crystal  symmetry  system  method  remark  result
orthorhombic Co1 Ni5  Cmmm  -  TM  -  DOS within ~0.2 eV of EF 1.200 states/eV per atom; near-EF spin polarization -74.65 %; maximum spin magnetic moment on a single atom 1.761 Bohr magnetons
orthorhombic Cd1 O4 Pb2 Zn1  Imm2  at 7.5 GPa  HSE06  -  atomic volume 15.5 Å³ per atom
cubic Ni2 O4 Ti1  Fd3̄m  -  PBEsol  -  directionally averaged hole effective mass (harmonic mean) 1.680 mₑ; maximum spin magnetic moment on a single atom 1.497 Bohr magnetons
Sr2RuAlSe6  Fm-3m  -  PBEsol+SOC  -  DOS within ~0.2 eV of EF 0.910 states/eV per atom; maximum spin magnetic moment on a single atom 0.710 Bohr magnetons; largest magnitude of the atomic orbital moment μL 0.007 Bohr magnetons
Cr3Fe  P63/mmc  -  RPA@r²SCAN  doubtful: it includes the strain energy of another functional's geometry  heat of formation 0.34 eV/atom
tetragonal Cd1 Mg1 Si4 Y6  P4/mmm  -  PBEsol  doubtful: the cell is unstable against strain in DFT  elastic tensor component C11 38.09 GPa; elastic tensor component C12 117.2 GPa; elastic tensor component C13 55.06 GPa; elastic tensor component C33 84.64 GPa; elastic tensor component C44 -10.47 GPa
tetragonal Cs1 Nb1 Te4 Tl2  I4̄2m  -  PET-OMAD-S (machine-learned potential)  -  GH 4.85 GPa; Young's modulus E in the Hill approximation 13.19 GPa; elastic tensor component C11 39.63 GPa; elastic tensor component C12 9.14 GPa; elastic tensor component C13 4.32 GPa; elastic tensor component C33 29.09 GPa
rhombohedral Cd1 Cl12 Cs4 Sc2  R3̄m  -  r²SCAN  -  atomic volume 29.9 Å³ per atom